DFT results

Q: What does ωB97X-D3(BJ) give for gaseous Mo(PhEt)(CO)⁺ (doublet, cation of: carbonyl(ethylbenzene)molybdenum)?
A: The smallest molybdenum–carbon internuclear separation (central atom to ligand) is 2.043 Å, the longest centre–ligand distance r_max(Mo–C) is 2.285 Å and the C-Mo-PhEt angle is 125 degrees.

Q: What does r2SCAN give for polar orthorhombic (Pca21) ZrO2 with Cr on 6.25% of the cation sites and compensating vacancies on 1.56% of the O sites (stress-free, one quasi-random Zr30Cr2O63 cell) (remark: not checked against measurements)?
A: The orientationally averaged ε_∞ is 5.06.

Q: What does ωB97M-V//r2SCAN+rVV10 give for acetone adsorbed on methylated a-SiO2 slab modeling SiOCH, bearing 2.8 Si-CH3 groups and 1.4 OH groups per nm² (1.45 nm² surface unit cell) (remark: not checked against measurements; one patch of a glass that a learned potential made; the slab may have a lower form)?
A: The adsorption energy of the intact molecule, negative when bound is -0.84 eV.

Task: estimate the transition-state theory on optB88-vdW//r2SCAN+rVV10 result for the reaction N-H* + butanal → N-(butanal·H)* on amorphous Si3N4 with 4.3 NH2 and 4.3 NH per nm² (1.16 nm² cell, gas at 10 Pa) (remark: r2SCAN+rVV10 missed its lab check on sticking probabilities; its edge-sharing tetrahedra may be unusually reactive; one patch of a glass that a learned potential made; the slab has a lower form; with estimated vibrations).
Answer: lg(k/s⁻¹) for the reaction starting from the adsorbed state, 250 °C 3.9

Task: estimate the optB88-vdW//rev-vdW-DF2 result for atomic Br adsorbed on Mo(110) precovered with 8.9 C per nm² (1.12 nm² cell) (remark: the same calculation in rev-vdW-DF2 missed its lab check on clean surfaces; the surface itself rearranges; the layer rearranges into a lower form than its reference; the layer has a lower arrangement that the search missed; may include a further rebuilding of the surface).
Answer: binding energy to the surface (negative if bound) -4.12 eV and adsorption energy difference from the bare surface (positive if weaker) -0.11 eV

Q: What does r2SCAN + T-matrix and Boltzmann transport give for C on O's site in alpha-Ga2O3 (R-3c) (charge +4, C relaxed off the site, like an interstitial beside a vacancy, no free-carrier scattering, averaged over directions) (remark: this method missed its lab check on dopants that give free carriers; the defect's scattering is probably a little low)?
A: The threshold defect concentration (10% decrease in lattice thermal conductivity κ_lat, 300 K) is 1.2e+19 per cm³ and the threshold defect concentration (50% decrease in lattice thermal conductivity κ_lat, 300 K) is 1.9e+20 per cm³.

Q: What does PBEsol ΔSCF on r2SCAN geometries give for N on Se's site next to a vacancy of Se in 2H-WSe2 (P63/mmc) (2H polytype, at the measured lattice, charge -1, atom: N with 3 W at 1.99 to 2.05 Å, part of the defect) (remark: such values missed their lab check; the ground state's spin is unsure)?
A: The N 1s BE shift referenced to the nitrogen-on-selenium defect with charge -1 is 0.12 eV.

Q: What does ωB97M-V/SMD//B3LYP-D4 give for the aqueous oxidation of the Ge-Ge bond of Ge(OH)3-GeH3 (a cluster model of germanium) by HO2⁻ (3 further explicit waters, etchant at 1 mol/L, multistep oxidation) (remark: this method missed its lab check)?
A: The ΔG of the reactant complex vs. separated reactants (25 °C) is 8.5 kJ mol⁻¹, the free energy of the Ge–O bond-forming transition state TS1 relative to the isolated reactants at 25 °C is 26.0 kJ mol⁻¹, the ΔG_IM relative to the sum of the isolated reactants (adduct intermediate, T = 25 °C) is 4.4 kJ mol⁻¹ and the Gibbs energy ΔG of the post-reactive complex relative to the reactants at infinite separation (25 °C) is -364.4 kJ mol⁻¹.

Q: What does r2SCAN + T-matrix and Boltzmann transport give for a Bi atom occupying an Al lattice site in wurtzite AlN (defect charge q = 0, orientation-averaged) (remark: this method missed its lab check)?
A: The threshold defect concentration (10% decrease in lattice thermal conductivity κ_lat, 300 K) is 1.3e+18 per cm³ and the threshold defect concentration (50% decrease in lattice thermal conductivity κ_lat, 300 K) is 2.9e+19 per cm³.

Q: What does r2SCAN with HSE06 band edges give for interstitial Au in 4H-SiC (P63mc) (in the growth that favours it most, with chemical potentials relative to the elements of 0 eV for Au) (remark: a lower state may be missing; an unsure finite-size correction; the guest may have taken a host atom's site; not checked against measurements)?
A: The E_form at the VBM (q = +3) is 7.52 eV.

Task: estimate the r2SCAN result for Na_i at a (110) anti-phase boundary (APB) in In1 P1 (F-43m) (with an in-plane translation away from the ideal structure, q = +1) (remark: not checked against measurements; the reference site may not be converged).
Answer: segregation energy for the most stable site in the planar fault, with negative values meaning binding 0.143 eV and E_seg at the most stable site near the fault, negative for binding 0.068 eV

Q: What does HSE06-D3(BJ)//r2SCAN+rVV10 give for the reaction O-H* + Mo(NtBu)2(NMe2)2 → O-Mo(NtBu)(NHtBu)(NMe2)2* (Mo(NtBu)2(NMe2)2 = bis(tert-butylimido)bis(dimethylamido)molybdenum) on amorphous MoO3 with 4.1 OH per nm² (a model of molybdenum's native oxide) (1.46 nm² cell) (remark: not checked against measurements; one patch of a glass that a learned potential made)?
A: The E(adsorbed products) − E(separated reactants) is -1.96 eV.

Q: What does HSE06 (relaxed in HSE06) give for the nitrogen-on-oxygen substitutional defect in InGaZnO4 (amorphous) (O site originally coordinated by Ga (1.84 Å), Zn (1.96 Å) and In (2.19 Å)) (remark: a learned potential made the glass; not checked against measurements, and a related check on crystals missed; one site in one model; includes a lasting rearrangement of the glass)?
A: The effective Hubbard correlation energy U of the defect is 0.81 eV.

Q: What does CCSD(T)//PBE0-D3(BJ) give for the gas-phase reaction BH2OCH(CH2N(CH3)2)(CH3) → BH2OCHCH2N(CH3)2 + CH3 (remark: not checked against measurements)?
A: The ΔH_r(T = 298 K) is 346.9 kJ mol⁻¹.

Task: estimate the r2SCAN with HSE06 band edges result for vanadium (V, which isn't a vacancy) on Si's site in diamond cubic Si (Fd-3m) (remark: not converged with the cell's size; less sure for a partly filled d or f shell; this method missed its lab check).
Answer: (0/-1) CTL above the VBM 0.53 eV and (0/-1) CTL below the CBM 0.61 eV

Task: estimate the harmonic transition-state theory on RPBE//rev-vdW-DF2 result for the dissociation step *CH2C(O)CHCC(CC)CC → *CH2C(O)CHCC(C)CC + *C on the (10-11) facet of Ru.
Answer: log₁₀ of the forward rate constant k_f (s⁻¹) at 200 °C 3.9, log₁₀ of the forward rate constant k_f (s⁻¹) at 300 °C 5.5, log₁₀ of the forward rate constant k_f (s⁻¹) at 400 °C 6.6 and log10 of the reverse rate constant in s⁻¹ at 300 °C, per site at unit coverages -1.1

Task: estimate the rev-vdW-DF2 result for the reaction TiCpCl* → TiCl* + (Cp)* on Al-terminated γ-TiAl(110) (remark: the saddle has no imaginary mode on a rigid slab).
Answer: stretched Ti-C bond length in the TS geometry (bond breaking) 3.93 Å, total net Bader charge of the adsorbed species in the TS geometry -0.49 e and zero-point vibrational energy correction to the forward reaction barrier -0.04 eV

Q: What does r2SCAN+rVV10 on rescaled rev-vdW-DF2 geometries give for C in place of one N atom 2.1 Å below the TiN(100) surface (remark: the same calculation in rev-vdW-DF2 missed its lab check on pure metals)?
A: The substitution energy (C taken from gaseous CH4 minus 2 H2, N returned to gaseous NH3 minus 3/2 H2) is 1.80 eV and the E_segr from a like site at 4.3 Å depth to this site (negative if exothermic) is -0.13 eV.

Task: estimate the LDA result for the anatase polymorph of TiO2 with 1 O-site vacancy and substitution of 2 Ti by B per 8 formula units (lowest-energy configuration found, zero stress) (remark: the same calculation in r2SCAN+rVV10 missed its lab check; the rutile cell is probably only metastable; the anatase cell is probably only metastable; these methods wrongly put other TiO2 phases below rutile).
Answer: energy difference ΔE relative to the rutile structure -58.1 meV per formula unit

Task: estimate the PBEsol result for Zr on the Ni sublattice at the Σ9 (221)[1-10] symmetric tilt GB of CsCl-ordered NiAl (A = 0.74 nm² per solute) (remark: not checked against measurements; a lower, rearranged form isn't counted; the cut leaves faces that lie above the crystal's plain ones).
Answer: change in ideal work of separation per segregant atom, Rice-Wang thermodynamic model, segregant at its most favourable site on either fracture surface (negative if embrittling) -1.70 eV

Q: What does HSE06 give for a Pt atom occupying a Zn lattice site in wurtzite ZnO (P63mc) (charge +1, spin 1/2, about Cs symmetry, nucleus: O with 4 Zn at 1.98 to 1.99 Å, 3.4 Å from the atom with the most spin)?
A: The principal component of A(¹⁷O) with the smallest absolute value is -9.05 MHz, the intermediate-magnitude principal value of the ¹⁷O hyperfine tensor is -9.07 MHz, the ¹⁷O principal hyperfine coupling constant (largest in magnitude) is -16.2 MHz and the core contribution to the ¹⁷O Fermi contact term is 1.68 MHz.

Task: estimate the BEEF-vdW on rescaled rev-vdW-DF2 geometries result for the B adatom on the Si-terminated TaSi2(10-12) surface (1.0 B/nm², most stable site) (remark: the same calculation in rev-vdW-DF2 missed its lab check on pure metals).
Answer: binding energy of B to the surface with respect to gaseous BH3 minus 3/2 H2 (negative when exothermic) -0.81 eV

Q: What does rev-vdW-DF2 give for the NiSi(010) surface step CH3CH2C(ad) → CH3CHC(ad) + H(ad) (Ni/Si-terminated, cell edges b < a < c) (remark: this method missed its lab check)?
A: The transition-state energy relative to the adsorbed reactant is 0.57 eV.

Q: What does ωB97M-V//PBE0-D3(BJ) give for gaseous Co(acac)(cod) (acac: acetylacetonato, cod: 1,5-cyclooctadiene) (remark: a ground state's spin is unsure)?
A: The E_S − E_T is 9.7 kJ mol⁻¹.